## SrMoO4 (strontium molybdate(VI)) (C2/c), gold substitutional on molybdenum, 1 out of 4
DFT-PBEsol results
total spin moment m_s of the cell: 3 μ_B
maximum atom-resolved spin moment: 0.626 μ_B

## Zr4Cu4AlGa3 (P-43m)
DFT-PBEsol results
average volume per atom: 17.4 Å3/atom

## YSc2In2N5 (R3m), silicon substitutional on nitrogen (next to 3 In and 3 Sc), 20% Si substitution
LDA (VWN) results
computed E_LUMO − E_HOMO: 0.000 eV

## LaRhP (110) surface (I4_1md), d_slab = 7.2 Å
DFT-HSE06 results
remark: doubtful: it includes the strain energy of another functional's geometry
E_surf: 1.12 J/m²

## Ca2LaCu (110) surface (P4mm), d_slab = 10.2 Å
DFT-r2SCAN results
mean nearest-neighbour distance: 3.104 angstrom
film thickness measured between the outermost atomic centers: 8.053 angstrom
minimum distance between any two atoms: 2.863 angstrom

## ZnAl2Te4 (zinc aluminum telluride) (P-42m), indium substitutional on aluminum, 1 out of 8
DFT-r2SCAN results
a-axis length: 5.979 angstrom
c lattice constant: 6.113 angstrom
mean dopant-site bond length (CN = 4): 2.808 angstrom
ΔV_atom/V_atom: 1.355 %

## LaAgIn5 (P4/mmm)
r2SCAN+SOC results
DOS near E_F (about ±0.4 eV): 0.423 states/eV per atom

## Ti2TaAl3 (Cmmm), neutral missing aluminum atom (next to 4 Al, 4 Ta and 4 Ti), 36-atom host supercell
r2SCAN+D3(BJ) results
DOS near E_F (about ±0.4 eV): 0.652 states/eV per atom

## Co3Ni2Cu5 (P3m1)
EAM (force field) results
bulk modulus: 145 GPa

## Au4InBiSb2 (I4/mmm), neutral indium antisite on the bismuth site, 32-atom host supercell
mBEEF results
DOS near E_F (about ±0.4 eV): 0.450 states/eV per atom

## RaCa2As2 (11-20) surface (P-3m1), d_slab = 9.7 Å
HISS results
computed band gap: 1.73 eV

## La2LuScO6 (P-6m2), chlorine substitutional on oxygen (next to 3 Lu), 1 out of 24
DFT-r2SCAN results
total spin moment m_s of the cell: 1 μ_B
maximum atom-resolved spin moment: 0.060 μ_B

## Zr2NbAu (P4/mmm)
DFT-HSE06 results
computed band gap: 0.00 eV

## Ge5Si2C (Cm), neutral missing germanium atom (site 2 of 5), 32-atom cell, chemical potentials of the pure elements
DFT-r2SCAN results
formation enthalpy: 2.25 eV

## Zr7P4 (P-1), selenium substitutional on phosphorus (site 4 of 4), 1 out of 16
DFT-r2SCAN results
a-axis length: 3.630 angstrom
b-axis lattice constant: 8.142 angstrom
c lattice constant: 14.83 angstrom
mean dopant-site bond length (CN = 8): 2.799 angstrom
ΔV_atom/V_atom: 0.352 %

## Sn2GeS2Se4 (C2/m)
PET-OMat-S+D3(BJ) (machine-learned potential) results
remark: without LO-TO splitting
highest-frequency Γ mode without LO–TO splitting: 301 cm^-1

## Mg5PdIn (P4/mmm), silver substitutional on indium, 1 out of 4
DFT-r2SCAN results
substitution energy: 0.39 eV

## MgAl2Se4 (R-3m)
DFT (LDA) results
m_e*: 0.16 m_e

## ZrPd2Si2 (Cmc2_1), neutral palladium antisite on the silicon site (5-fold site), 30-atom cell, chemical potentials of the pure elements
r2SCAN+D3(BJ)-ATM results
formation enthalpy: 1.71 eV

## HfTa2Nb2 (R-3m), neutral Nb vacancy, 35-atom cell, from the pure elements
PET-OMat-S (machine-learned potential) results
formation enthalpy: 1.67 eV

## PtAu3 (11-20) surface (P-6m2), d_slab = 7.0 Å
DFT-r2SCAN results
mean nearest-neighbour distance: 2.712 angstrom
film thickness measured between the outermost atomic centers: 5.631 angstrom
minimum distance between any two atoms: 2.557 angstrom

## Lu2S2Te (Immm)
PET-OMat-S (machine-learned potential) results
bulk modulus: 49 GPa

## Zr2Ni4GaSb (P-3m1)
DFT (LDA) results
DOS near E_F (about ±0.4 eV): 0.576 states/eV per atom

## W2Cr (001) surface (Cmcm), d_slab = 6.5 Å
DFT-PBEsol results
computed band gap: 0.00 eV

## In7As5Sb2 (Cm), Ge substituting for As (site 1 of 5), 1 in 15
MACE-MPA-0+D3(BJ) (machine-learned potential) results
substitution energy: 0.70 eV

## Nb2Ti3C5 (C2/m)
DFT-HSE06 results
remark: doubtful: it includes the strain energy of another functional's geometry
formation energy from the elements: -0.92 eV/atom

## CaNiGa6 (P4/mmm), Al substituting for Ga (9-fold site), 1 in 24
r2SCAN+SOC results
DOS near E_F (about ±0.4 eV): 0.258 states/eV per atom

## Ni2InSn2, (100)-oriented slab, approximately 9 Å in thickness, {100}-oriented in the parent tetragonal frame, silicon in place of the outermost tin
DFT-r2SCAN results
work function Φ: 4.67 eV

## In2CrTeO8 (Cmmm), (010) surface, 3.4 Å film
MS0 results
valence band maximum below the vacuum level: 6.62 eV

## MgPSe3 (R-3), two-dimensional (2D) nanosheet, 1-layer slab
r2SCAN+D3(BJ) results
hole effective mass m_h* harmonically averaged over directions: 0.555 m_e

## Ir5Co (10-10) surface (P-62m), d_slab = 4.0 Å
DFT-PBEsol results
remark: not the ground state
E_surf: 3.24 J/m²

## Pd5Ni7, (100) film, about 12 Å thick ({10-12} on the underlying hexagonal axes), with Ge for the outermost Pd
DFT-PBEsol results
magnetic moment: 0.41 Bohr magnetons per atom